La3GaO6 [Cmc2_1] / Boltzmann equation in r²SCAN / fraction of the phonon thermal conductivity carried by interband tunneling at 300 K (r2SCAN BTE): 11.73 % / r2SCAN Boltzmann-transport lattice thermal conductivity anisotropy (highest/lowest direction) at 300 K: 1.57 / lowest directional κ_L at 300 K (r2SCAN): 2.51 W/mK / mean ratio of phonon line width to phonon frequency at 300 K (DFT-BTE, r2SCAN): 2.53 % / BTE-calculated mean phonon thermal conductivity κ_ph at 300 K using the r²SCAN functional: 3.17 W/mK
Ti2GeC MAX phase [P6_3/mmc] / phonons alone in r²SCAN, at 300 K / electron mean free path λ at 300 K (r2SCAN, with any SOC correction): 7.5 nm / phonon-limited electrical resistivity at 300 K (r2SCAN, including any spin-orbit correction): 18.41 micro-ohm cm
Cu2Zn3Sb4O16 [P1] / r²SCAN+U / average volume per atom: 12.5 Å³/atom
La3Pd7Ge4 [Immm] / r2SCAN meta-GGA / ΔE_f: -0.81 eV per atom